crystal & space group & method & remark & result \\
\hline
Ca$_{3}$PdIn$_{3}$Ge$_{2}$ & P$\bar{6}$2m, #189 & DFT (r2SCAN) & - & bulk modulus 62 GPa \\
BaTbMn2O6 & Cmmm & hybrid DFT (HSE06) & 4f moments left out & sizes of the largest moments within atomic spheres (Mn) 3.12 μB \\
La$_{4}$InTe$_{2}$Se & P2/m, #10 & r2SCAN+rVV10 & - & interband ε2 (3 eV) 4.1; interband ε2 (5 eV) 7.5 \\
Heusler Co$_{2}$FeGe & Fm$\bar{3}$m, #225 & DFT (r2SCAN) & - & wavelength (dip in reflectance) 450 nm; reflectance (dip in reflectance) 43 % \\
LaAu$_{11}$Ga & C2/m, #12 & DFT (r2SCAN) & - & volume 19.1 Å³/atom \\
Mg$_{3}$Al$_{2}$ & P4$_{1}$32, #213 & DFT (r2SCAN) & - & nearest neighbours (Al–Al) 2.72 Å; nearest neighbours (Mg–Al) 3.03 Å \\
HfZrPd$_{2}$Cu$_{2}$Al$_{2}$ & P$\bar{4}$m2, #115 & DFT (r2SCAN) & - & colour CIELAB (L*) 70; colour CIELAB (a*) 8; colour CIELAB (b*) 3; colour CIELAB (C*) 8 \\
Sc$_{3}$MgPd$_{2}$ & P4/mmm, #123 & DFT (r2SCAN) & - & quadrupole coupling size (Pd) 29.9 MHz; highest NQR line (Pd) 8.98 MHz \\